Computed values

| Formula | System | Method | Remark | Hf 4f initial-state CLS (binding-energy scale, perfect-crystal reference) of one atom at a distance of 2.4 Å from the defect centre [eV] | Hf 4f initial-state CLS (binding-energy scale, perfect-crystal reference) of one atom at a distance of 2.5 Å from the defect centre [eV] | Hf 4f initial-state CLS (binding-energy scale, perfect-crystal reference) of one atom at a distance of 3.4 Å from the defect centre [eV] |
|---|---|---|---|---|---|---|
| m-HfO2 | nearest-neighbor C_O–Sr_Hf pair, O site (3 × Hf, 2.04–2.14 Å), q = -2 | r²SCAN | such values missed their lab check, which had only other elements; the frozen core may make Hf's shifts 10 to 20% too large | -1.17 | -0.93 | -0.55 |